A surface Ti atom (bonded to 5 N, and to Cl of the adsorbate; 0.1 Å above the adsorbate-free surface's top heavy atom) beside the adsorbed product of the step TiCl4 → TiCl3* + Cl* on bare, unpassivated (100) TiN (coverage = 0.86/nm2) was studied in r²SCAN ΔSCF on r²SCAN+rVV10 geometries (remark: its lab check passed, but had no case like this; not fully relaxed in its magnetic state; its calibration, in a metal, may not carry over; the product may have lower forms), where its binding energy of the Ti 2p3/2 photoemission line (zero at the Fermi level, calibrated using one measured line) equals 455.32 eV.

Within r²SCAN on r²SCAN+rVV10 geometries, a free-standing (100) film of 2 cation layers cut from α-PbO2-type (Pbcn) GeO2 (indexed on a 4.3 × 5.3 × 4.8 Å cell, bare) (remark: not checked against measurements) is found to have an E_rel of the parent bulk (ref. bulk rutile, P42/mnm) of 108.8 meV per cation.

Within HSE06, C on Al's site next to La on Al's site in α-Al2O3 (R-3c) (charge +2, spin 1/2, about C1 symmetry, nucleus: O with 2 Al at 1.83 to 1.85 Å, 1 O at 2.08 Å and 1 La at 2.14 Å, with the most spin) is found to have a Np↑ − Np↓ in the atom's PAW sphere of 0.441 electrons.

One impact of a neutral 25 eV Br atom on bare silicon (100) with p(2×2) dimer buckling (incidence: normal, aim offset: 0.1 Å from the highest Si, impact parameters: 0.10 Å (Si, top) and 1.82 Å (Si, 1.4 Å below top), slab: 0 K, frame: max. force on projectile) was studied in r²SCAN+rVV10 on r²SCAN geometries (remark: not checked against measurements; one trajectory, not a mean), where its potential energy referenced to the undisturbed surface and a distant projectile equals 4.22 eV.

the elementary step *H₂O + *O → 2 *OH over Rh(100) was studied in RPBE//rev-vdW-DF2 (remark: the saddle is mainly another motion than the bond's breaking; the top lies below the separated reactants or products), where its activation barrier with respect to the separately adsorbed reactants equals -0.02 eV.

An oxygen divacancy (V_O–V_O) in zircon (ZrSiO₄) (charge -2, atom: Zr with 5 O at 2.14 to 2.52 Å and 1 Si at 2.69 Å, 1.7 Å from the defect) was studied in r²SCAN ΔSCF (remark: such values missed their lab check, which had only other elements), where its initial-state contribution to the Zr 3d core-level shift relative to the perfect crystal equals -2.21 eV.

An O atom (bonded to 2 In and 1 Ga at 1.84 to 2.06 Å) in amorphous In-Ga oxide (In:Ga = 1:1) (defect-free, quenched sample 5) was studied in r²SCAN with semicore states (remark: such values missed their lab check; a learned potential made the glass), where its ¹⁷O C_Q equals 5.10 MHz.

a bilayer of α-In2Se3-type Al2Te3 (fourfold side up) on α-In2Se3-type Al2Te3 (fourfold side down) midway between AbBcA BcAaB and AbBcA CaBbC stacking (sites lettered from the bottom, anions in capitals) was studied in LDA (remark: not checked against measurements), where its relative energy with respect to AbBcA BcAaB stacking equals 31.65 meV per unit cell and its interlayer separation measured between the facing planes of atoms equals 3.407 angstrom.